Calculated properties

Within rev-vdW-DF2, Ru(dmpd) adsorbed on Ru(0001) (dmpd: 2,4-dimethylpentadienyl) is found to have a Bader net charge Q_ads of -0.24 e, a Δφ on adsorption at 1.02 nm² per adsorbate of -1.15 eV and a highest harmonic wavenumber of the adsorbate of 3117 cm⁻¹.
Within r2SCAN, H_O in an amorphous-SiO2 stack between TiN(001) electrodes carrying 1.7×10¹⁴ additional O per cm² (site coordinated to 2 Si and 1 Ti, 2.0 Å from the electrode's surface plane at interface 1, 8.6×10¹³ cm⁻²) (remark: one site in one model) is found to have a number of electrons transferred from the defect to the electrode (Bader) of -0.45, a nearest-neighbor distance of the H atom, to Si of 1.5 Å and an atoms-in-molecules (AIM) net charge on the hydrogen atom of -0.73 e.
a WS2 monolayer on a polar single-layer CuGaP2Se6 substrate (cells: 2×2 on 1×1, strained to fit: polar layer, polar-layer dipole: away from WS2, contact side: Cu-free) was studied in rev-vdW-DF2 (remark: not checked against measurements), where its ΔEv (WS2 edge minus polar-layer edge) equals -0.052 eV, its valence-band maximum (VBM) energy of WS2 aligned to the vacuum beneath the polar layer equals -5.594 eV, its CBO (WS2 CBM minus polar-layer CBM) equals 0.959 eV and its energy of the WS2 conduction band bottom minus the vacuum energy under the polar layer equals -3.705 eV.
Within PBE0-D3(BJ)//ωB97X-D3(BJ), the gas-phase ion-pair formation e⁻ + CoCl2(tmeda) → CoCl2⁻ + tmeda⁺ + e⁻ (tmeda: tetramethylethylenediamine) (remark: not checked against measurements) is found to have a thermochemical threshold at 0 K of 6.62 eV.
CaSn3 (Pm-3m) (r2SCAN structure) was studied in HSE06 + Boltzmann transport with a constant mean free path (remark: not checked against measurements; the lattice has imaginary phonons at 295 K in one or more functionals), where its relative resistivity change in a transverse magnetic field (orbital effect, averaged over three axes, B times mean free path of 100 T nm) equals 7.2 %, its relative resistivity change in a transverse magnetic field (orbital effect, averaged over three axes, B times mean free path of 1000 T nm) equals 130 %, its orbital LMR at B × MFP = 100 T nm (mean of three axes) equals 2.3 % and its orbital LMR at B × MFP = 1000 T nm (mean of three axes) equals 25 %.
Within ωB97M-V/C-PCM//B3LYP-D4, the aqueous Ge(OH)2F-SiH3 + HF reaction (Ge–Si cleavage, SiGe cluster model) (associative attack at 1 molar etchant, with 3 more water molecules included explicitly) (remark: this method missed its lab check; the change with temperature is unreliable; ωB97M-V's barriers for Ge and SiGe are far above those from measured etch rates) is found to have a log10 of the reaction rate per bond in 1/s from the Eyring equation at 80 °C with 1 M etchant of -17.2.
A Zn atom (bonded to 4 O; 3.47 Å from the defect) at an O vacancy (charge +2; the missing O was bonded to 1 Ga and 2 Zn; nearest metals Zn at 2.4 Å, Zn at 2.5 Å, Ga at 2.7 Å, In at 2.9 Å and Ga at 3.4 Å) in amorphous phase of In-Ga-Zn-O with 5:1:3 cation stoichiometry was studied in r2SCAN (remark: not checked against measurements; a learned potential made the glass; without the cell's charged background, about 0.2 eV higher per unit of positive charge; with the core hole its sign may differ), where its initial-state contribution to the Zn 1s binding energy shift from the average over Zn atoms in the defect-free film equals 0.59 eV and its initial-state ΔBE(Zn 1s) vs. the same atom without the defect equals 0.04 eV.
Within HSE06, As at an interstitial site in alpha-trisilicon tetranitride (P31c) (remark: a lower state may be missing; a charge may not be stable; the host's gap may be too narrow; this method missed its lab check) is found to have a trap level Et − Ev (−/2−) of 4.94 eV, a trap depth Ec − Et (−/2−) of 1.19 eV, a trap level Et − Ev (2−/3−) of 5.06 eV and a trap depth Ec − Et (2−/3−) of 1.07 eV.
Within ωB97M-V//ωB97X-D3(BJ), the gas-phase dissociation Ir(dmae)⁺ → Ir⁺ + dmae (dmae: 2-dimethylaminoethoxo) (remark: not checked against measurements; a ground state's spin is unsure) is found to have an E_diss at 0 K of 6.13 eV.
gaseous AlH2(tBu) (name: (tert-butyl)dihydridoaluminium) was studied in ωB97X-D3(BJ), where its Hirshfeld partial charge on aluminum equals 0.49 e, its Hirshfeld charge on each terminal H atom bonded to the central Al equals -0.17 e and its sum of Hirshfeld atomic charges over the CMe₃ group equals -0.15 e.
Within optB88-vdW//rev-vdW-DF2, SiH3N(C(CH3)(NCH3))(CH3) adsorbed on Ru/Si-terminated CsCl-type RuSi(110) (remark: the same calculation in rev-vdW-DF2 missed its lab check; some starts fell apart, so it may be short-lived) is found to have a ΔE_ads (negative for stable adsorption) of -2.21 eV and a ΔEf [CH4(g)/NH3(g)/SiH4(g)/H2(g) reference] of 1.96 eV.
Within HSE06 ΔSCF on r²SCAN+rVV10 geometries, fluorinated α-Al2O3(1-102), with 8.2 terminal F and 8.2 bridging F per nm² (remark: its lab check passed, but had no case like this; the surface is metastable, as it has a lower form; its calibration, in a metal, may not carry over) is found to have an EB(Al 2p3/2) (interior site ~6 Å deep, E_vac = 0, calibrated to one experimental line) of 84.38 eV.
Within LAK on r²SCAN geometries, an O atom (bonded to 4 In; 2.40 Å from the defect) at interstitial H (charge +1; as a hydroxyl; nearest metals In at 2.6 Å, In at 2.6 Å, Ga at 2.8 Å, In at 2.8 Å and In at 3.2 Å) in a-InGaO (In:Ga = 3:1) (remark: such values missed their lab check; a learned potential made the glass; includes a lasting rearrangement of the glass) is found to have a nuclear quadrupole coupling constant C_Q of ¹⁷O of -1.67 MHz.
The reaction PH3(g) → PH2* + H* (dissociative adsorption; PH2 goes to the Si atom and H to the Ga atom) at the two atoms of one dimer (bare Si and bare Ga) on clean Si(001)-(2×1) (2.36 nm² surface cell) was studied in transition-state theory on rev-vdW-DF2//r²SCAN+rVV10 (remark: r2SCAN+rVV10 missed its lab check on barriers), where its log10 of the number of barrier crossings per second per free site from the gas at 1 Torr, 400 °C equals 2.2, its log10 of the number of barrier crossings per second per free site from the gas at 1 Torr, 600 °C equals 2.3, its log10 of the number of barrier crossings per second per free site from the gas at 1 Torr, 800 °C equals 2.4 and its log10 of the number of barrier crossings per second per free site from the gas at 1 Torr, 1000 °C equals 2.6.
Within rev-vdW-DF2, AlH2(Me-amd) adsorbed on Rh(111) (Me-amd: N,N'-dimethylacetamidinate) (remark: a bond is so stretched that an adsorbate may be little more than its pieces; some starts fell apart, so it may be short-lived) is found to have a nearest-neighbour Al_ads–Rh_surf distance of 2.43 Å, a nearest-neighbour H_ads–Rh_surf distance of 1.61 Å, a longest Al-N bond length in the adsorbate of 1.93 Å, a longest C-N bond length in the adsorbate of 1.44 Å, an Al–C bond length in the adsorbate of 2.35 Å and a C-C bond length of the adsorbed species of 1.49 Å.
Within scalar-relativistic r²SCAN, an isolated pair of neutral K and Ti atoms (lowest electronic state found, spin-unrestricted) is found to have a total spin squared ⟨S²⟩ at an interatomic distance of 0.5 Å of 0.76, a total spin squared ⟨S²⟩ at an interatomic distance of 0.6 Å of 0.75, a total spin squared ⟨S²⟩ at an interatomic distance of 0.7 Å of 0.75, a total spin squared ⟨S²⟩ at an interatomic distance of 0.8 Å of 3.75, a total spin squared ⟨S²⟩ at an interatomic distance of 0.9 Å of 3.75 and a total spin squared ⟨S²⟩ at an interatomic distance of 1 Å of 8.75.
A Zn atom (bonded to 4 O; 3.83 Å from the defect) at an O vacancy holding one H (charge +1; as H on metal; the missing O was bonded to 1 In, 1 Ga and 2 Zn; nearest metals Ga at 1.7 Å, Zn at 2.1 Å, Zn at 2.3 Å, In at 2.8 Å and Ga at 3.5 Å) in amorphous In-Ga-Zn oxide (In:Ga:Zn = 1:3:2) was studied in LAK on r²SCAN geometries (remark: such values missed their lab check; a learned potential made the glass), where its ⁶⁷Zn quadrupole coupling constant (C_Q) equals 25.8 MHz.
an interstitial O2 molecule in 3:2:1 amorphous In-Ga-Zn oxide (ratio In:Ga:Zn) (site bordering a void, geometry at charge 0: spin-triplet O2, both O atoms without metal bonds) was studied in HISS (remark: a learned potential made the glass; not checked against measurements, and a related check on crystals missed; one site in one model; includes a lasting rearrangement of the glass), where its trap depth Ec − Et (0/2−) equals 0.41 eV and its trap depth Ec − Et (−/2−) equals 0.60 eV.
Within HSE06 on r²SCAN geometries, an O atom (bonded to 2 Ga and 1 Zn; 2.91 Å from the defect) at an O vacancy holding one H (charge -1; as H on metal; the missing O was bonded to 2 In and 2 Zn; nearest metals In at 1.7 Å, Zn at 1.8 Å, In at 2.1 Å, Zn at 2.3 Å and Ga at 3.4 Å) in amorphous InGaZnO4 of low density (5.24 g/cm³) (remark: such values missed their lab check; a learned potential made the glass; it may ionize in a larger cell; metals trap two of the electrons, and in HSE06 such forms are almost never as stable as charge +1; the sign means little, as η is near 1) is found to have a nuclear quadrupole coupling constant C_Q of ¹⁷O of 4.95 MHz.
Within HSE06 on r²SCAN+rVV10 geometries, an unsupported 4-cation-layer HfO2 (100) slab cleaved from the antipolar Pbca phase (Miller indices referred to a 10.0 × 5.2 × 5.0 Å cell, clean surface) (remark: not checked against measurements; it may have no barrier to the lower form; only metastable; the k-mesh can miss a band edge) is found to have an average bulk-based EA of the two surfaces of 2.65 eV.
Within PBE0-D3(BJ)/SMD//B3LYP-D4, the rupture of the Si–N bond of Si(OH)3-NH2 (a molecular model of silicon nitride) by the HF2⁻ anion together with the NH4⁺ cation in water (associative mechanism, 3 additional explicit waters, preformed etchant complex at 1 mol/L) (remark: this method missed its lab check; ωB97M-V's Si-N barriers are far below those from measured etch rates) is found to have a Gibbs free energy of activation ΔG‡ at 25 °C for the greatest climb from the reactants or any previously reached minimum of 24.8 kJ/mol and a per-bond log10 TST rate (rate in s⁻¹) for 1 M preassociated etchant at T = 25 °C of 8.4.
a slab model of the tetragonal Hf0.5Zr0.5O2 (001) surface (P42/nmc, free-standing, 6 cation layers) (orientation given for a 3.6 Å × 3.6 Å × 5.2 Å cell, alternating hafnium and zirconium planes, 1×2 lateral cell, bare surfaces) was studied in r²SCAN+rVV10 (remark: not checked against measurements; it may have no barrier to the lower form; only metastable), where its surface energy σ (mean of both faces) equals 1.7 J m⁻², its relative energy with the bulk monoclinic (P21/c) phase set to zero equals 548.4 meV per cation, its relative energy (vs. this slab's lowest-energy structure found) equals 15 meV per cation and its absolute electrostatic potential energy difference between the vacuum regions on either side of the slab equals 0.00 eV.
the reaction Ti(N(CH3)2)2Cl2* + Al(N(CH3)2)2* → Al(N(CH3)2)2Cl* + Ti(N(CH3)2)2Cl* on Al-terminated γ-TiAl(110) was studied in rev-vdW-DF2 (remark: this method missed its lab check; close to its periodic image, so may depend on the cell's size; a lower minimum lies just before the saddle), where its ETS − EIS, with the reactants adsorbed separately as the initial state equals 0.52 eV.
A Zn atom (bonded to 4 O; 2.68 Å from the defect) at an O vacancy holding one H (charge +1; as H on metal; the missing O was bonded to 1 In and 3 Zn; nearest metals Zn at 1.7 Å, In at 2.1 Å, Zn at 2.2 Å, Zn at 2.5 Å and Zn at 3.1 Å) in a-InZnO (In:Zn = 1:3) was studied in r2SCAN (remark: not checked against measurements; a learned potential made the glass; without the cell's charged background, about 0.2 eV higher per unit of positive charge; with the core hole its sign may differ), where its initial-state contribution to the Zn 1s binding energy shift from the average over Zn atoms in the defect-free film equals 0.37 eV and its initial-state ΔBE(Zn 1s) vs. the same atom without the defect equals 0.02 eV.
Within r²SCAN-D4//PBE0-D3(BJ), the gas-phase reaction Ge(NEtMe)2 → Ge(NHMe)(NEtMe) + C2H4 (remark: not checked against measurements) is found to have an enthalpy of activation at 298 K (one step) of 267.0 kJ/mol.
the dissociation of an isolated Hf(GeH3)Cl3 molecule into Hf(GeH3)Cl2 and Cl⁻ upon capture of a free electron was studied in r²SCAN-D4//ωB97X-D3(BJ) (remark: not checked against measurements), where its thermochemical threshold at 0 K equals 1.88 eV.
Zn on Si's site in Si2N2O (Cmc21) (charge -1, spin 1/2, about C1 symmetry, nucleus: O with 2 Si at 1.62 to 1.63 Å, 2.66 Å from the atom with the most spin) was studied in DD-PBE0 on HSE06 geometries, where its a_iso(¹⁷O) equals -11.1 MHz, its anisotropic ¹⁷O hyperfine coupling constant b (A∥ = a + 2b) equals -3.28 MHz, its CQ(¹⁷O) equals -5.30 MHz and its net spin within the atom's Voronoi cell equals 0.017 electrons.
Within ωB97X-D3(BJ), gaseous Hf(OMe)4(AsH3) (name: (arsine)tetramethoxohafnium) is found to have a Hirshfeld partial charge on hafnium of 0.77 e, a lowest Hirshfeld group charge among the methoxy ligands of -0.24 e, a highest Hirshfeld charge on a methoxy ligand of -0.22 e and a Hirshfeld charge on the arsine ligand of 0.16 e.
thermal ALD of IrSi on Si-terminated IrSi(011) (b < a < c setting) using IrF6 followed by Si2H6 (doses: 10 Pa for 2 s then 100 Pa for 10 s, with 5 s purges) was studied in a mean-field microkinetic model on optB88-vdW//rev-vdW-DF2 (worse than guessing on published processes) (remark: this model missed its lab check; saturation is unsure, as dense layers rebuild the surface; self-limited growth, off the film's composition; the amount may depend on the film's assumed reach), where its net GPC (Ir, 100 °C) equals 5.1 atoms/nm², its net GPC (Si, 100 °C) equals 8.5 atoms/nm², its net GPC (Ir, 200 °C) equals 7.2 atoms/nm², its net GPC (Si, 200 °C) equals 12 atoms/nm², its net GPC (Ir, 300 °C) equals 15 atoms/nm² and its net GPC (Si, 300 °C) equals 25 atoms/nm².
Within ωB97X-D3(BJ), gaseous Rh(EtCp)(CO)⁺ (doublet, cation of: carbonyl(ethylcyclopentadienyl)rhodium) is found to have a Hirshfeld partial charge on rhodium of 0.46 e, a Hirshfeld charge of the ethylcyclopentadienyl group of 0.43 e, a charge on the carbonyl ligand from Hirshfeld population analysis of 0.11 e, a Hirshfeld spin density on Rh of 0.66, a Hirshfeld spin population on the ethylcyclopentadienyl ligand of 0.28 and an unpaired spin population on the carbon monoxide ligand from Hirshfeld analysis of 0.06.
The etch step *WBr + *Br → WBr2(g) (the W is an adatom, and takes Br from the terrace) on W(110) with a terrace Br coverage of 3.5 nm⁻² (1.13 nm² surface cell) was studied in r²SCAN+rVV10, where its ΔZPE‡ equals -0.01 eV.
Ge at an interstitial site in monoclinic zirconium oxide (lowest-energy state along the hop path) was studied in PBEsol (remark: a rival form or path lies close; not checked against measurements), where its relaxation volume (charge state +4, electron reservoir at the VBM) equals 8.6 Å³ and its relaxation volume for q = +4, EF at the CBM equals 12.4 Å³.